Q: What does r²SCAN give for Nb₅Zn (No. 65)?
A: The interband contribution to ε2 at 0.5 eV is 109, the interband contribution to ε2 at 0.75 eV is 68, the interband contribution to ε2 at 1 eV is 50, the interband contribution to ε2 at 1.25 eV is 37, the interband contribution to ε2 at 1.5 eV is 37 and the interband contribution to ε2 at 2 eV is 27.